Simulation summary

In2AlN3 (space group Cmc21)
functional: derived from HSE06 and from an estimate of the branch point (r²SCAN)
shifted CNL position E_CNL − EC: 0.141 eV

magnesium mercury tin phosphide MgHgSn₂P₄ (space group I4̄)
functional: derived from HSE06 and from an estimate of the branch point (r²SCAN)
shifted CNL position E_CNL − EC: -0.703 eV

Ruddlesden–Popper Sn₂Ba₃O₇
functional: derived from HSE06 and from an estimate of the branch point (r²SCAN)
shifted CNL position E_CNL − EC: -0.373 eV

Ga₃O₇P (space group R3m)
functional: derived from HSE06 and from an estimate of the branch point (r²SCAN)
shifted CNL position E_CNL − EC: -1.185 eV